Simulation summary

With DFT-r2SCAN, we obtain for a (21-30)-oriented surface of In3Ni2Sr in P6/mmm, No. 191 (non-spin-polarized) a surface energy σ of 0.92 J/m2. Calculations on a (11-20)-oriented surface of Al3FeTi2 in R-3m, No. 166 with DFT-r2SCAN yield a surface energy σ of 1.85 J/m2. Calculations on the (001) surface of Y4WN4 in P4/nmm with DFT-r2SCAN yield a surface energy σ of 1.15 J/m2. With DFT-r2SCAN, we obtain for a (201)-oriented surface of PdBiO4 in Cmmm, No. 65 a surface energy σ of 0.92 J/m2. With r2SCAN+rVV10, we obtain for a (010)-oriented surface of PtGe2Si3As2 in P-1, No. 2 a surface energy σ of 1.20 J/m2. Calculations on the (31-4) surface of Ca8As2S5 in C2/m with DFT-r2SCAN yield a surface energy σ of 0.59 J/m2. With DFT-r2SCAN, we obtain for a (010)-oriented surface of SnMg2SiN4 in Pc, No. 7 a surface energy σ of 1.96 J/m2. Calculations on a (010)-oriented surface of Co2Fe3B2 in Cmmm, No. 65 with DFT-r2SCAN yield a surface energy σ of 2.62 J/m2. Calculations on a (021)-oriented surface of ZnCu3LiSi2S7 in Cc, No. 9 with DFT-r2SCAN (remark: may be polar) yield a surface energy σ of 0.51 J/m2. With DFT-r2SCAN, we obtain for the (111) surface of Hf8O15 in P1 a surface energy σ of 1.38 J/m2. With DFT-r2SCAN, we obtain for a (101)-oriented surface of MgCaLi3PN4 in P2_1/m, No. 11 a surface energy σ of 1.09 J/m2. Calculations on a (102)-oriented surface of CdCa2O3 in Fddd, No. 70 with DFT-r2SCAN yield a surface energy σ of 0.96 J/m2. Calculations on a (011)-oriented surface of NbTa15CuAg15O48 in P1, No. 1 with DFT-r2SCAN yield a surface energy σ of 1.08 J/m2. With DFT-r2SCAN, we obtain for a (010)-oriented surface of SrBaCs2H6 in P2_1/c, No. 14 a surface energy σ of 0.34 J/m2. Calculations on the (11-26) surface of In2S in P63/mmc with DFT-r2SCAN (remark: perhaps lowered by a distortion) yield a surface energy σ of 0.14 J/m2. Calculations on a (211)-oriented surface of Rh3Co3Nb2 in Im-3m, No. 229 with DFT-r2SCAN yield a surface energy σ of 2.60 J/m2. With r2SCAN+rVV10, we obtain for a (001)-oriented surface of In7GdSe20 in P1, No. 1 a surface energy σ of 0.23 J/m2. Calculations on a (114)-oriented surface of PbS2 in I4/mcm, No. 140 with DFT-r2SCAN yield a surface energy σ of 0.31 J/m2. With r2SCAN+rVV10, we obtain for the (112) surface of HgSc2SnS6 in I41/amd a surface energy σ of 0.50 J/m2. Calculations on a (01-12)-oriented surface of V9N4 in R-3m, No. 166 with DFT-r2SCAN yield a surface energy σ of 2.84 J/m2. With DFT-r2SCAN, we obtain for the (0001) surface of NiPt3Al6 in P3m1 (no spin) a surface energy σ of 1.60 J/m2. With r2SCAN+rVV10, we obtain for a (0001)-oriented surface of Nb2NSe2 in P6_3mc, No. 186 a surface energy σ of 0.20 J/m2. With DFT-r2SCAN, we obtain for a (101)-oriented surface of Zn4Mg11LiTe16 in I-42m, No. 121 a surface energy σ of 0.36 J/m2. Calculations on a (0001)-oriented surface of Al5GaZn4S12 in P3m1, No. 156 with DFT-r2SCAN yield a surface energy σ of 0.25 J/m2.